With BEEF-vdW, we obtain for KAu2SbSe4 in I-42m (remark: doubtful: it relaxed to a cell whose proportions differ from the given one's by over 8%) a formation energy of -0.27 eV per atom.
Calculations on ZrCuSiP in P4/nmm with DFT (PBEsol) yield a formation energy of -0.82 eV per atom.
Calculations on RbLiZn3O4 in Cm, #8 with HSE06 hybrid DFT yield a formation energy of -1.55 eV per atom.
With PET-OMAD-S (machine-learned potential), we obtain for BaRhSi2 in R-3m a formation energy of -0.73 eV per atom.
Calculations on YRuIrGa2 in I-4m2, #119 with HSE06 hybrid DFT yield a formation energy of -0.72 eV per atom.
Calculations on PbSi5C6 in Pmm2, #25 with PET-OMAD-S (machine-learned potential) yield a formation energy of 0.11 eV per atom.
Calculations on Ga2TeS in P63mc with MACE-MPA-0+D3(BJ) (machine-learned potential) yield a formation energy of -0.47 eV per atom.
Calculations on Be5STe4 in Imm2, #44 with PET-OMAD-S (machine-learned potential) yield a formation energy of -0.46 eV per atom.
Calculations on Ti3Mo3Al2 in Pmm2, #25 with TM (remark: doubtful: it includes the strain energy of another functional's geometry) yield a formation energy of -0.22 eV per atom.
With PET-MAD-S 1.6 (machine-learned potential), we obtain for VSiC2 in R3m, #160 a formation energy of -0.08 eV per atom.
With r2SCAN+D4, we obtain for RbKNa4H6 in C2/m, #12 a formation energy of -0.29 eV per atom.
Calculations on CsAuZrF6 in C2, #5 with PET-MAD-S 1.6 (machine-learned potential) yield a formation energy of -3.01 eV per atom.
Calculations on Ca2BiNbO6 in R-3 with r2SCAN meta-GGA yield a formation energy of -2.67 eV per atom.
Calculations on Hf4Si2AsPTe4 in I-42m, #121 with rVV10 yield a formation energy of -0.67 eV per atom.
With DFT (PBEsol), we obtain for ZrNb2Si6 in C222, #21 a formation energy of -0.66 eV per atom.
With r2SCAN+SOC, we obtain for SrLaPdIn in F-43m, #216 a formation energy of -0.53 eV per atom.
With PET-MAD-S 1.6 (machine-learned potential), we obtain for In3Al2NAs4 in R3m, #160 a formation energy of -0.30 eV per atom.
With DFT (PBEsol), we obtain for MgSc2In in P4/mmm a formation energy of -0.33 eV per atom.
With MACE-MPA-0 (machine-learned potential), we obtain for Sc3GaO in Pmmm a formation energy of -1.47 eV per atom.
With DFT-LDA, we obtain for BiInSe2 in R3m (remark: doubtful: it includes the strain energy of another functional's geometry) a formation energy of -0.28 eV per atom.
Calculations on Pb3ZnSTeSe2 in Amm2, #38 with HSE06 hybrid DFT yield a formation energy of -0.50 eV per atom.
Calculations on YGaH6 in R-3m, #166 with PET-MAD-S 1.6 (machine-learned potential) yield a formation energy of -0.02 eV per atom.
Calculations on Hg4SSeTe2 in Amm2 with PET-OMAD-S (machine-learned potential) yield a formation energy of -0.15 eV per atom.
With DFT-LDA, we obtain for SrAgIn2Sn in I4mm, #107 a formation energy of -0.42 eV per atom.